Simulation summary

With r²SCAN, we obtain for a (010) slab of monoclinic Ba₂SbSnP (P2₁/m, monoclinic) (4.6 Å film) a surface energy σ of 0.46 J m⁻². Calculations on a (101) slab of tetragonal ordered Hf₀.₈Zr₀.₂Fe (P4/mmm, tetragonal) (9.1 Å film) with MACE-MPA-0 (machine-learned potential) yield a surface energy σ of 2.42 J m⁻². Calculations on a (0001) slab of hexagonal MoRu₂ (P6₃/mmc, hexagonal) (6.5 Å film) with rMS-RPBEl yield a surface energy σ of 2.36 J m⁻². With HSE, we obtain for a (100) slab of orthorhombic Pd₃In (Pmmn, orthorhombic) (9.2 Å film) (remark: doubtful: it includes the strain energy of another functional's geometry) a surface energy σ of 1.21 J m⁻². With r²SCAN, we obtain for a (110) slab of tetragonal Sc₄TiIn₅ (P4/mmm, tetragonal) (4.4 Å film) a surface energy σ of 1.03 J m⁻². Calculations on the (101) surface of LaSc2In3 (P4/mmm) (10.3 Å film) with GGA-PBEsol yield a surface energy σ of 1.20 J m⁻². Calculations on a (11-20) slab of trigonal AuAg₄In (P3m1, trigonal) (8.9 Å film) with HSE (remark: doubtful: it includes the strain energy of another functional's geometry) yield a surface energy σ of 0.68 J m⁻². With vdW-DF, we obtain for a (100) slab of tetragonal CaNi₂In₂ (I4/mmm, tetragonal) (4.3 Å film) (remark: doubtful: it includes the strain energy of another functional's geometry) a surface energy σ of 0.86 J m⁻². Calculations on a (001) slab of orthorhombic Sr₃In₂P₄ (Pnnm, orthorhombic) (6.4 Å film) with r²SCAN yield a surface energy σ of 0.93 J m⁻². Calculations on a (100) slab of tetragonal LaPdMnGe₂ (I-4m2, tetragonal) (4.2 Å film) with HISS (remark: doubtful: it includes the strain energy of another functional's geometry) yield a surface energy σ of 1.42 J m⁻². Calculations on the (11-20) surface of Ta3NbC2N2 (P-6m2) (6.0 Å film) with r²SCAN+SOC (remark: doubtful: it includes the strain energy of another functional's geometry) yield a surface energy σ of 2.93 J m⁻². Calculations on the (110) surface of Co2PdNi2 (I4/mmm) (7.2 Å film) with MACE-MPA-0 (machine-learned potential) yield a surface energy σ of 2.03 J m⁻².